{"compound": "KInW2O8", "space_group": "P-3m1", "method": "r²SCAN + spin-orbit coupling", "SOC-induced valence-band spin splitting [meV]": 0.00, "valence-band spin-splitting constant [eV Å]": 0.00, "conduction-band spin splitting [meV]": 0.00, "spin-splitting coefficient α_CB [eV Å]": 0.00}
{"compound": "K2O7Rb2V2", "space_group": "#12", "method": "r²SCAN + spin-orbit coupling", "SOC-induced valence-band spin splitting [meV]": 0.00, "valence-band spin-splitting constant [eV Å]": 0.00, "conduction-band spin splitting [meV]": 0.00, "spin-splitting coefficient α_CB [eV Å]": 0.00}
{"compound": "ZrAs2O7", "space_group": "C2/c", "method": "r²SCAN + spin-orbit coupling", "SOC-induced valence-band spin splitting [meV]": 0.00, "valence-band spin-splitting constant [eV Å]": 0.00, "conduction-band spin splitting [meV]": 0.00, "spin-splitting coefficient α_CB [eV Å]": 0.00}
{"compound": "Ba2ClN", "space_group": "#166", "method": "r²SCAN + spin-orbit coupling", "SOC-induced valence-band spin splitting [meV]": 0.00, "valence-band spin-splitting constant [eV Å]": 0.00, "conduction-band spin splitting [meV]": 0.00, "spin-splitting coefficient α_CB [eV Å]": 0.00}
{"compound": "CdCl9Cs3Mg2", "space_group": "#164", "method": "r²SCAN + spin-orbit coupling", "SOC-induced valence-band spin splitting [meV]": 0.00, "valence-band spin-splitting constant [eV Å]": 0.00, "conduction-band spin splitting [meV]": 0.00, "spin-splitting coefficient α_CB [eV Å]": 0.00}
{"compound": "Ca2NpO8Pa", "space_group": "#10", "method": "r²SCAN + spin-orbit coupling", "SOC-induced valence-band spin splitting [meV]": 0.00, "valence-band spin-splitting constant [eV Å]": 0.00, "conduction-band spin splitting [meV]": 0.00, "spin-splitting coefficient α_CB [eV Å]": 0.00}
{"compound": "PbTiO4", "space_group": "I41md", "method": "r²SCAN + spin-orbit coupling", "SOC-induced valence-band spin splitting [meV]": 0.00, "conduction-band spin splitting [meV]": 0.00, "spin-splitting coefficient α_CB [eV Å]": 0.07}
{"compound": "La4N2O3", "space_group": "#12", "method": "r²SCAN + spin-orbit coupling", "SOC-induced valence-band spin splitting [meV]": 0.00, "valence-band spin-splitting constant [eV Å]": 0.00, "conduction-band spin splitting [meV]": 0.00, "spin-splitting coefficient α_CB [eV Å]": 0.00}
{"compound": "Ca3Cl10Cs4", "space_group": "#139", "method": "r²SCAN + spin-orbit coupling", "SOC-induced valence-band spin splitting [meV]": 0.00, "valence-band spin-splitting constant [eV Å]": 0.00, "conduction-band spin splitting [meV]": 0.00, "spin-splitting coefficient α_CB [eV Å]": 0.00}
{"compound": "Na4S5U", "space_group": "#87", "method": "r²SCAN + spin-orbit coupling", "SOC-induced valence-band spin splitting [meV]": 0.00, "valence-band spin-splitting constant [eV Å]": 0.00, "conduction-band spin splitting [meV]": 0.00, "spin-splitting coefficient α_CB [eV Å]": 0.00}
{"compound": "AgPS3", "space_group": "#12", "method": "r²SCAN + spin-orbit coupling", "SOC-induced valence-band spin splitting [meV]": 0.00, "valence-band spin-splitting constant [eV Å]": 0.00, "conduction-band spin splitting [meV]": 0.00, "spin-splitting coefficient α_CB [eV Å]": 0.00}
{"compound": "K2MgH2F2", "space_group": "I4/mmm", "method": "r²SCAN + spin-orbit coupling", "SOC-induced valence-band spin splitting [meV]": 0.00, "valence-band spin-splitting constant [eV Å]": 0.00, "conduction-band spin splitting [meV]": 0.00, "spin-splitting coefficient α_CB [eV Å]": 0.00}
{"compound": "Ca3MgP6Pa2", "space_group": "#12", "method": "r²SCAN + spin-orbit coupling", "SOC-induced valence-band spin splitting [meV]": 0.00, "valence-band spin-splitting constant [eV Å]": 0.00, "conduction-band spin splitting [meV]": 0.00, "spin-splitting coefficient α_CB [eV Å]": 0.00}
{"compound": "CaAg2SnS4", "space_group": "I-42m", "method": "r²SCAN + spin-orbit coupling", "SOC-induced valence-band spin splitting [meV]": 0.00, "valence-band spin-splitting constant [eV Å]": 0.09, "conduction-band spin splitting [meV]": 0.00}
{"compound": "As2S5", "space_group": "Fdd2", "method": "r²SCAN + spin-orbit coupling", "SOC-induced valence-band spin splitting [meV]": 2, "valence-band spin-splitting constant [eV Å]": 0.06, "conduction-band spin splitting [meV]": 2}
{"compound": "AgSn2BrCl4", "space_group": "C2/m", "method": "r²SCAN + spin-orbit coupling", "SOC-induced valence-band spin splitting [meV]": 0.00, "valence-band spin-splitting constant [eV Å]": 0.00, "conduction-band spin splitting [meV]": 0.00, "spin-splitting coefficient α_CB [eV Å]": 0.00}